Calculated properties

formula & symmetry & method & result \\
\hline
Ir$_3$RhSr$_2$Si$_4$ & P$\bar{4}$m2, No. 115 & r2SCAN & plasma frequency ω$_p$ 4.03 eV; rms Fermi velocity ⟨v_F²⟩^(1/2) 5.13 ×10⁵ m/s; ρλ 16.4 ×10⁻¹⁶ Ω m²; lowest free-carrier plasma energy 1.97 eV; largest principal plasma frequency 4.74 eV; electrical resistivity times electron mean free path (ρ·λ) for transport along the best axis 12.0 ×10⁻¹⁶ Ω m² \\
Ta$_3$CS$_3$ & P2$_1$/m, No. 11 & r2SCAN & plasma frequency ω$_p$ 2.98 eV; rms Fermi velocity ⟨v_F²⟩^(1/2) 4.60 ×10⁵ m/s; ρλ 28.8 ×10⁻¹⁶ Ω m²; lowest free-carrier plasma energy 1.16 eV; largest principal plasma frequency 4.86 eV; electrical resistivity times electron mean free path (ρ·λ) for transport along the best axis 11.8 ×10⁻¹⁶ Ω m² \\
Pt$_2$Ca$_{13}$ & P$\bar{1}$, No. 2 & r2SCAN & plasma frequency ω$_p$ 2.36 eV; rms Fermi velocity ⟨v_F²⟩^(1/2) 3.05 ×10⁵ m/s; ρλ 29.5 ×10⁻¹⁶ Ω m²; lowest free-carrier plasma energy 2.25 eV; largest principal plasma frequency 2.44 eV; electrical resistivity times electron mean free path (ρ·λ) for transport along the best axis 26.8 ×10⁻¹⁶ Ω m² \\
Zr3Ru2In & P4/mmm & r2SCAN & plasma frequency ω$_p$ 3.22 eV; rms Fermi velocity ⟨v_F²⟩^(1/2) 4.35 ×10⁵ m/s; ρλ 22.0 ×10⁻¹⁶ Ω m²; lowest free-carrier plasma energy 3.08 eV; largest principal plasma frequency 3.47 eV; electrical resistivity times electron mean free path (ρ·λ) for transport along the best axis 18.4 ×10⁻¹⁶ Ω m² \\
Cu$_4$ZrHf$_2$Ge$_4$ & Immm, No. 71 & r2SCAN & plasma frequency ω$_p$ 3.60 eV; rms Fermi velocity ⟨v_F²⟩^(1/2) 4.41 ×10⁵ m/s; ρλ 18.2 ×10⁻¹⁶ Ω m²; lowest free-carrier plasma energy 3.32 eV; largest principal plasma frequency 4.01 eV; electrical resistivity times electron mean free path (ρ·λ) for transport along the best axis 14.8 ×10⁻¹⁶ Ω m² \\
AgTeF$_6$ & P$\bar{3}$1c, No. 163 & r2SCAN & plasma frequency ω$_p$ 2.05 eV; rms Fermi velocity ⟨v_F²⟩^(1/2) 3.51 ×10⁵ m/s; ρλ 42.0 ×10⁻¹⁶ Ω m²; lowest free-carrier plasma energy 1.86 eV; largest principal plasma frequency 2.38 eV; electrical resistivity times electron mean free path (ρ·λ) for transport along the best axis 31.6 ×10⁻¹⁶ Ω m² \\
Pd$_5$Mg$_4$Ca & P4/mmm, No. 123 & r2SCAN & plasma frequency ω$_p$ 5.81 eV; rms Fermi velocity ⟨v_F²⟩^(1/2) 7.57 ×10⁵ m/s; ρλ 11.8 ×10⁻¹⁶ Ω m²; lowest free-carrier plasma energy 5.05 eV; largest principal plasma frequency 6.15 eV; electrical resistivity times electron mean free path (ρ·λ) for transport along the best axis 10.2 ×10⁻¹⁶ Ω m² \\
Rh$_5$Mg$_3$Si$_6$ & Pmmn, No. 59 & r2SCAN & plasma frequency ω$_p$ 3.70 eV; rms Fermi velocity ⟨v_F²⟩^(1/2) 6.08 ×10⁵ m/s; ρλ 23.6 ×10⁻¹⁶ Ω m²; lowest free-carrier plasma energy 1.36 eV; largest principal plasma frequency 5.60 eV; electrical resistivity times electron mean free path (ρ·λ) for transport along the best axis 11.2 ×10⁻¹⁶ Ω m² \\
Au$_8$Mg$_3$ & C2/m, No. 12 & r2SCAN & plasma frequency ω$_p$ 6.69 eV; rms Fermi velocity ⟨v_F²⟩^(1/2) 10.6 ×10⁵ m/s; ρλ 12.3 ×10⁻¹⁶ Ω m²; lowest free-carrier plasma energy 5.90 eV; largest principal plasma frequency 7.77 eV; electrical resistivity times electron mean free path (ρ·λ) for transport along the best axis 9.39 ×10⁻¹⁶ Ω m² \\
SnLa$_4$P$_2$ & I$\bar{4}$2d, No. 122 & r²SCAN+rVV10 & plasma frequency ω$_p$ 1.76 eV; rms Fermi velocity ⟨v_F²⟩^(1/2) 2.03 ×10⁵ m/s; ρλ 34.7 ×10⁻¹⁶ Ω m²; lowest free-carrier plasma energy 1.58 eV; largest principal plasma frequency 2.08 eV; electrical resistivity times electron mean free path (ρ·λ) for transport along the best axis 27.5 ×10⁻¹⁶ Ω m² \\
Sc$_2$LiTe$_3$ & Immm, No. 71 & r²SCAN+rVV10 & plasma frequency ω$_p$ 3.02 eV; rms Fermi velocity ⟨v_F²⟩^(1/2) 4.43 ×10⁵ m/s; ρλ 24.6 ×10⁻¹⁶ Ω m²; lowest free-carrier plasma energy 2.39 eV; largest principal plasma frequency 3.42 eV; electrical resistivity times electron mean free path (ρ·λ) for transport along the best axis 18.5 ×10⁻¹⁶ Ω m² \\
Al$_2$CuZr$_4$ & I4mm, No. 107 & r2SCAN & plasma frequency ω$_p$ 3.29 eV; rms Fermi velocity ⟨v_F²⟩^(1/2) 3.47 ×10⁵ m/s; ρλ 17.2 ×10⁻¹⁶ Ω m²; lowest free-carrier plasma energy 2.64 eV; largest principal plasma frequency 3.57 eV; electrical resistivity times electron mean free path (ρ·λ) for transport along the best axis 13.5 ×10⁻¹⁶ Ω m² \\
In$_3$AgCa$_3$ & C2/m, No. 12 & r2SCAN & plasma frequency ω$_p$ 3.70 eV; rms Fermi velocity ⟨v_F²⟩^(1/2) 5.61 ×10⁵ m/s; ρλ 21.9 ×10⁻¹⁶ Ω m²; lowest free-carrier plasma energy 2.04 eV; largest principal plasma frequency 5.41 eV; electrical resistivity times electron mean free path (ρ·λ) for transport along the best axis 11.2 ×10⁻¹⁶ Ω m² \\
ZnRh$_3$Ta$_2$ & P$\bar{3}$m1, No. 164 & r2SCAN & plasma frequency ω$_p$ 2.61 eV; rms Fermi velocity ⟨v_F²⟩^(1/2) 2.59 ×10⁵ m/s; ρλ 20.2 ×10⁻¹⁶ Ω m²; lowest free-carrier plasma energy 2.59 eV; largest principal plasma frequency 2.62 eV; electrical resistivity times electron mean free path (ρ·λ) for transport along the best axis 19.7 ×10⁻¹⁶ Ω m² \\
Mg4Zn3 & P63/m & r2SCAN & plasma frequency ω$_p$ 5.81 eV; rms Fermi velocity ⟨v_F²⟩^(1/2) 9.21 ×10⁵ m/s; ρλ 14.0 ×10⁻¹⁶ Ω m²; lowest free-carrier plasma energy 5.76 eV; largest principal plasma frequency 5.84 eV; electrical resistivity times electron mean free path (ρ·λ) for transport along the best axis 13.8 ×10⁻¹⁶ Ω m² \\
Cu2GeSe3 & P31m & r2SCAN & plasma frequency ω$_p$ 1.83 eV; rms Fermi velocity ⟨v_F²⟩^(1/2) 2.53 ×10⁵ m/s; ρλ 40.0 ×10⁻¹⁶ Ω m²; lowest free-carrier plasma energy 1.49 eV; largest principal plasma frequency 1.98 eV; electrical resistivity times electron mean free path (ρ·λ) for transport along the best axis 34.5 ×10⁻¹⁶ Ω m² \\
AlZn$_2$NiLa & Imm2, No. 44 & r2SCAN & plasma frequency ω$_p$ 5.02 eV; rms Fermi velocity ⟨v_F²⟩^(1/2) 4.92 ×10⁵ m/s; ρλ 10.2 ×10⁻¹⁶ Ω m²; lowest free-carrier plasma energy 3.96 eV; largest principal plasma frequency 5.95 eV; electrical resistivity times electron mean free path (ρ·λ) for transport along the best axis 7.46 ×10⁻¹⁶ Ω m² \\
Pd$_3$BaTe$_2$ & C2/m, No. 12 & r2SCAN & plasma frequency ω$_p$ 2.80 eV; rms Fermi velocity ⟨v_F²⟩^(1/2) 3.91 ×10⁵ m/s; ρλ 26.6 ×10⁻¹⁶ Ω m²; lowest free-carrier plasma energy 1.91 eV; largest principal plasma frequency 3.77 eV; electrical resistivity times electron mean free path (ρ·λ) for transport along the best axis 15.8 ×10⁻¹⁶ Ω m² \\
Pd4Au3In & I4/mmm & r2SCAN & plasma frequency ω$_p$ 4.44 eV; rms Fermi velocity ⟨v_F²⟩^(1/2) 8.36 ×10⁵ m/s; ρλ 22.4 ×10⁻¹⁶ Ω m²; lowest free-carrier plasma energy 4.35 eV; largest principal plasma frequency 4.62 eV; electrical resistivity times electron mean free path (ρ·λ) for transport along the best axis 21.4 ×10⁻¹⁶ Ω m² \\
Pa$_2$BaSe$_5$ & I4/mcm, No. 140 & r²SCAN+rVV10 & plasma frequency ω$_p$ 0.65 eV; rms Fermi velocity ⟨v_F²⟩^(1/2) 1.08 ×10⁵ m/s; ρλ 130 ×10⁻¹⁶ Ω m²; lowest free-carrier plasma energy 0.41 eV; largest principal plasma frequency 0.75 eV; electrical resistivity times electron mean free path (ρ·λ) for transport along the best axis 103 ×10⁻¹⁶ Ω m² \\
FeCo & Fd-3m & r2SCAN & plasma frequency ω$_p$ 7.24 eV; rms Fermi velocity ⟨v_F²⟩^(1/2) 5.73 ×10⁵ m/s; ρλ 7.22 ×10⁻¹⁶ Ω m²; current spin polarisation P 64 % \\
Y$_2$LaBa$_3$Te$_6$ & C2/m, No. 12 & r²SCAN+rVV10 & plasma frequency ω$_p$ 3.51 eV; rms Fermi velocity ⟨v_F²⟩^(1/2) 5.97 ×10⁵ m/s; ρλ 24.8 ×10⁻¹⁶ Ω m²; lowest free-carrier plasma energy 3.25 eV; largest principal plasma frequency 3.63 eV; electrical resistivity times electron mean free path (ρ·λ) for transport along the best axis 23.0 ×10⁻¹⁶ Ω m² \\
Sc6SnAs2S3 & C2/m & r2SCAN & plasma frequency ω$_p$ 3.71 eV; rms Fermi velocity ⟨v_F²⟩^(1/2) 5.36 ×10⁵ m/s; ρλ 20.7 ×10⁻¹⁶ Ω m²; lowest free-carrier plasma energy 3.54 eV; largest principal plasma frequency 3.95 eV; electrical resistivity times electron mean free path (ρ·λ) for transport along the best axis 19.7 ×10⁻¹⁶ Ω m² \\
Pr$_3$Li$_4$Ge$_4$ & Immm, No. 71 & r2SCAN & plasma frequency ω$_p$ 2.69 eV; rms Fermi velocity ⟨v_F²⟩^(1/2) 4.99 ×10⁵ m/s; ρλ 35.5 ×10⁻¹⁶ Ω m²; lowest free-carrier plasma energy 2.19 eV; largest principal plasma frequency 3.33 eV; electrical resistivity times electron mean free path (ρ·λ) for transport along the best axis 23.4 ×10⁻¹⁶ Ω m² \\